Within scalar-relativistic CCSD(T), the rubidium–cesium neutral-atom pair in isolation (lowest-energy state found, with respect to the isolated atoms) (remark: not checked against measurements) is found to have an interaction energy at a separation of 2.6 Å of 1.974 eV, an interaction energy at a separation of 2.8 Å of 1.059 eV, an interaction energy at a separation of 3 Å of 0.525 eV, an interaction energy at a separation of 3.25 Å of 0.126 eV, an interaction energy at a separation of 3.5 Å of -0.123 eV and an interaction energy at a separation of 3.75 Å of -0.254 eV.

the strontium–barium neutral-atom pair in isolation (lowest-energy state found, with respect to the isolated atoms) was studied in scalar-relativistic PBE0 (remark: not checked against measurements), where its interaction energy at a separation of 0.35 Å equals 8209.5 eV, its interaction energy at a separation of 0.4 Å equals 5618.7 eV, its interaction energy at a separation of 0.45 Å equals 4018.4 eV, its interaction energy at a separation of 0.5 Å equals 2982.9 eV, its interaction energy at a separation of 0.6 Å equals 1732.0 eV and its interaction energy at a separation of 0.7 Å equals 1021.8 eV.

Within scalar-relativistic r²SCAN, the oxygen–lead neutral-atom pair in isolation (lowest-energy state found, with respect to the isolated atoms) (remark: not checked against measurements) is found to have an interaction energy at a separation of 0.5 Å of 1041.6 eV, an interaction energy at a separation of 0.6 Å of 582.1 eV, an interaction energy at a separation of 0.7 Å of 339.1 eV and an interaction energy at a separation of 0.8 Å of 204.5 eV.

an isolated pair of neutral B and Ba atoms (lowest electronic state found, relative to the separate atoms) was studied in scalar-relativistic CCSD(T) (remark: not checked against measurements; less sure, as one determinant describes the pair poorly), where its interaction energy at a separation of 2.2 Å equals -0.483 eV.

Within scalar-relativistic CCSD(T), the rubidium–yttrium neutral-atom pair in isolation (lowest-energy state found, with respect to the isolated atoms) (remark: not checked against measurements) is found to have an interaction energy at a separation of 2.8 Å of 0.642 eV, an interaction energy at a separation of 3 Å of 0.344 eV and an interaction energy at a separation of 3.25 Å of 0.159 eV.

an isolated pair of neutral Ar and Cs atoms (lowest electronic state found, relative to the separate atoms) was studied in scalar-relativistic LDA (remark: not checked against measurements), where its interaction energy at a separation of 2 Å equals 7.053 eV, its interaction energy at a separation of 2.2 Å equals 3.591 eV, its interaction energy at a separation of 2.4 Å equals 1.751 eV, its interaction energy at a separation of 2.6 Å equals 0.805 eV, its interaction energy at a separation of 2.8 Å equals 0.339 eV and its interaction energy at a separation of 3 Å equals 0.120 eV.

Within scalar-relativistic r²SCAN, the zinc–strontium neutral-atom pair in isolation (lowest-energy state found, with respect to the isolated atoms) (remark: not checked against measurements) is found to have an interaction energy at a separation of 0.6 Å of 1031.0 eV, an interaction energy at a separation of 0.7 Å of 568.1 eV, an interaction energy at a separation of 0.8 Å of 327.1 eV, an interaction energy at a separation of 0.9 Å of 199.4 eV, an interaction energy at a separation of 1 Å of 127.1 eV and an interaction energy at a separation of 1.1 Å of 83.35 eV.

Within scalar-relativistic PBE0, an isolated pair of neutral Ga and Bi atoms (lowest electronic state found, relative to the separate atoms) (remark: not checked against measurements) is found to have an interaction energy at a separation of 0.8 Å of 569.7 eV, an interaction energy at a separation of 0.9 Å of 348.8 eV and an interaction energy at a separation of 1 Å of 215.0 eV.